Compound  Case  Theory  Remark  net per-cycle Rh growth at 400 °C [atoms/nm²]
(EtCp)Rh(CO)2/purge/HCHO/purge sequence for thermal ALD of Rh on Rh(111)  doses: 10 Pa for 2 s then 100 Pa for 10 s, with 5 s purges  a mean-field microkinetic model on RPBE//rev-vdW-DF2 (worse than guessing on published processes)  this model missed its lab check; the model has no sink for the precursor's carbon, so any that stays limits growth; unlimited, CVD-like growth from an endless supply of gas, with solid C favoured  230